Calculated properties

crystal & symmetry & case & functional & remark & result \\
\hline
(010) Ge₆TeSe₅ surface & Cm & 5.9 Å film & r²SCAN & - & mean nearest-neighbour (NN) spacing 2.440 angstrom; vertical distance between the film's topmost and bottommost nuclei 3.818 angstrom; shortest nearest-neighbor distance 2.320 angstrom \\
Hf3ZnO & Cmcm & (110) surface, 9.6 Å film & r²SCAN & - & mean nearest-neighbour (NN) spacing 2.313 angstrom; vertical distance between the film's topmost and bottommost nuclei 8.359 angstrom; shortest nearest-neighbor distance 2.126 angstrom \\
LaPdBi2 & P4/nmm & (100) surface, 9.3 Å film & r²SCAN & - & mean nearest-neighbour (NN) spacing 2.900 angstrom; vertical distance between the film's topmost and bottommost nuclei 8.072 angstrom; shortest nearest-neighbor distance 2.754 angstrom \\
Cs2ScAgF6 & Fm-3m & (110) surface, 6.3 Å film & HSE06 & - & mean nearest-neighbour (NN) spacing 2.228 angstrom; vertical distance between the film's topmost and bottommost nuclei 5.443 angstrom; shortest nearest-neighbor distance 1.947 angstrom \\
nickel platinum oxide (NiPtO₃) & R3̄ & (112̄0) slab, 7.7 Å film & r²SCAN & not the ground state & mean nearest-neighbour (NN) spacing 1.918 angstrom; vertical distance between the film's topmost and bottommost nuclei 7.493 angstrom; shortest nearest-neighbor distance 1.805 angstrom \\
Ru₂Co₃Al₅ intermetallic & P4/mmm & (110) slab, 8.2 Å film & r²SCAN & - & mean nearest-neighbour (NN) spacing 2.452 angstrom; vertical distance between the film's topmost and bottommost nuclei 6.297 angstrom; shortest nearest-neighbor distance 2.377 angstrom \\
tungsten ruthenium germanide (WRuGe₂) & Fm3̄m & (110) slab, 8.6 Å film & r²SCAN & - & mean nearest-neighbour (NN) spacing 2.551 angstrom; vertical distance between the film's topmost and bottommost nuclei 6.875 angstrom; shortest nearest-neighbor distance 2.502 angstrom \\
gallium tantalum oxide (GaTaO₄) & Pna2₁ & (010) slab, 9.3 Å film & r²SCAN & - & mean nearest-neighbour (NN) spacing 1.895 angstrom; vertical distance between the film's topmost and bottommost nuclei 9.102 angstrom; shortest nearest-neighbor distance 1.811 angstrom \\
Mg₃Y₃Pt₂Al intermetallic & P6̄2m & (101̄0) slab, 19.3 Å film & r²SCAN & - & mean nearest-neighbour (NN) spacing 2.818 angstrom; vertical distance between the film's topmost and bottommost nuclei 18.07 angstrom; shortest nearest-neighbor distance 2.659 angstrom \\
CsNa₂Bi intermetallic & P3̄m1 & (0001) slab, 11.4 Å film & HSE06 & - & mean nearest-neighbour (NN) spacing 3.373 angstrom; vertical distance between the film's topmost and bottommost nuclei 9.210 angstrom; shortest nearest-neighbor distance 3.218 angstrom \\
strontium calcium phosphide (Sr₂CaP₄) & Fdd2 & (010) slab, 4.3 Å film & HSE06 & - & mean nearest-neighbour (NN) spacing 2.550 angstrom; vertical distance between the film's topmost and bottommost nuclei 2.728 angstrom; shortest nearest-neighbor distance 2.229 angstrom \\
cadmium manganese bromide (CdMn₂Br₆) & P3̄1m & two-dimensional structure, 1 layer & r2SCAN+rVV10 & - & mean nearest-neighbour (NN) spacing 2.699 angstrom; geometric thickness (center to center of the outermost atoms) 3.066 angstrom; cell parameter a 6.730 angstrom \\